According to RPBE on rescaled PBEsol geometries, the Mn impurity on the (0001) surface of Ru (P63/mmc) (unreconstructed stepped (01-19) surface, terraces averaging 10.5 Å in width between alternating A- and B-type steps, substitutional Mn on a first-layer Ru site at the bottom of the A-type step (close-packed, square microfacet), 1 Mn per 8.1 Å of step length) has a magnetic moment of Mn of 3.1 μB.
According to DFT-r2SCAN, Mn on Ir's site in Ir (Fm-3m) (108-site supercell) has a magnetic moment of Mn of 3.54 μB.